Calculated properties

formula, functional, remark, thermochemical threshold energy at 0 K [eV]
the gas-phase dissociative ionization e⁻ + Nb(NtBu)(OH)3 → Nb(NtBu)(OH)2 + OH⁺ + 2 e⁻, ωB97M-V//ωB97X-D3(BJ), not checked against measurements, 17.98
gas-phase ion-pair formation e⁻ + Si(NMe2)3(OMe) → Si(NMe2)2(OMe)⁺ + NMe2⁻ + e⁻, r2SCAN-D4//ωB97X-D3(BJ), not checked against measurements, 8.91
the gas-phase dissociative electron attachment e⁻ + ScH3 → ScH2⁻ + H, r2SCAN-D4//ωB97X-D3(BJ), not checked against measurements, 2.08
the gas-phase ion-pair formation e⁻ + ZnPh2 → ZnPh⁺ + Ph⁻ + e⁻, ωB97M-V//ωB97X-D3(BJ), not checked against measurements, 9.56
gas-phase dissociative ionization e⁻ + SiHMe → SiMe⁺ + H + 2 e⁻, CCSD(T)//ωB97X-D3(BJ), not checked against measurements, 10.24
dissociative electron attachment to gas-phase CrH2 yielding H⁻ and CrH, r2SCAN-D4//ωB97X-D3(BJ), not checked against measurements, 1.39
electron-impact ion-pair formation from gas-phase TiH3Cl giving rearranged TiH2Cl⁺ and H⁻, CCSD(T)//ωB97X-D3(BJ), not checked against measurements, 9.24
gas-phase dissociative electron attachment e⁻ + SH(NMe2) → S(NMe2)⁻ + H, PBE0-D3(BJ)//ωB97X-D3(BJ), not checked against measurements, 1.75
gas-phase electron-impact dissociative ionization e + SiH2Cl2 → SiHCl2⁺ + H + 2e, PBE0-D3(BJ)//ωB97X-D3(BJ), not checked against measurements, 11.57
appearance of Cl⁺ from gaseous SiCl(OH)3 under electron impact (co-products: Si(OH)3 + 2 e⁻), CCSD(T)//ωB97X-D3(BJ), not checked against measurements, 17.99
the gas-phase dissociative ionization e⁻ + MoH2F3 → MoHF3⁺ + H + 2 e⁻, ωB97M-V//ωB97X-D3(BJ), not checked against measurements, 11.28
dissociative electron attachment to gas-phase TaOF yielding TaO⁻ + F, ωB97M-V//ωB97X-D3(BJ), not checked against measurements; spin-contaminated, 5.11
dissociative electron attachment to gas-phase MoBr(CO)2 yielding Br⁻ and Mo(CO)2, ωB97M-V//ωB97X-D3(BJ), not checked against measurements; a ground state's spin is unsure, 0.57
reaction Ru(CO)(NH3)(g) + e⁻ → Ru(NH3)⁺(g) + CO(g) + 2e⁻, CCSD(T)//ωB97X-D3(BJ), not checked against measurements; a large triples correction, 8.46
dipolar dissociation (DD) channel e⁻ + CoHCl2 → H⁻ + [CoCl2]⁺ + e⁻ (gas phase), B2GP-PLYP-D3(BJ)//ωB97X-D3(BJ), not checked against measurements; spin-contaminated, 10.95
the gas-phase dissociative electron attachment e⁻ + Si(NMe2)3(OMe) → Si(NMe2)3⁻ + OCH3, B2GP-PLYP-D3(BJ)//ωB97X-D3(BJ), not checked against measurements, 4.25